Within rVV10, Cl2Lu2Pb (R-3m, rhombohedral) is found to have a formation energy of -1.32 eV atom⁻¹.
Within optB88-vdW, GaRh4Sc2Zn (P4/mmm, tetragonal) (remark: doubtful: it includes the strain energy of another functional's geometry) is found to have a formation energy of -0.92 eV atom⁻¹.
Within DFT-PBEsol, BaCaIn2N2 (Imma, orthorhombic) is found to have a formation energy of -0.46 eV atom⁻¹.
Within DFT-PBEsol, PdCd (Pnma) is found to have a formation energy of -0.35 eV atom⁻¹.
Within DFT-r2SCAN, GeHf2O8Pb (Cmmm, orthorhombic) is found to have a formation energy of -2.53 eV atom⁻¹.
Within PET-OMat-S (machine-learned potential), Ru4NiAl5 (P4/mmm) is found to have a formation energy of -0.65 eV atom⁻¹.
Within DFT-r2SCAN, B8Mn3W (Fmmm, orthorhombic) is found to have a formation energy of -0.25 eV atom⁻¹.
Ag2MgO4Si (I-42m, tetragonal) was studied in RPA@r2SCAN, where its formation energy equals -1.93 eV atom⁻¹.
Within r2SCAN+rVV10+SOC, Te6TiZr2 (P-3m1, trigonal) is found to have a formation energy of -0.97 eV atom⁻¹.
Cu2NbO6Ta (C2/m, monoclinic) was studied in MACE-MPA-0 (machine-learned potential), where its formation energy equals -2.14 eV atom⁻¹.
MnNiYZn (R3m, rhombohedral) was studied in MS2 (remark: doubtful: it includes the strain energy of another functional's geometry), where its formation energy equals -0.13 eV atom⁻¹.
LaAuGa3 (I4mm) was studied in MACE-MPA-0 (machine-learned potential), where its formation energy equals -0.68 eV atom⁻¹.
ZnHfN2 (I41/amd) was studied in DFT-PBEsol, where its formation energy equals -1.07 eV atom⁻¹.
Within LDA+SOC, Sb4AlP4As (I-4m2) (remark: doubtful: it includes the strain energy of another functional's geometry) is found to have a formation energy of 0.24 eV atom⁻¹.
Within MS0, SnMoS4 (R3m) (remark: doubtful: it includes the strain energy of another functional's geometry) is found to have a formation energy of -0.36 eV atom⁻¹.
LaAl2Si2 (P-3m1) was studied in r2SCAN-L, where its formation energy equals -0.46 eV atom⁻¹.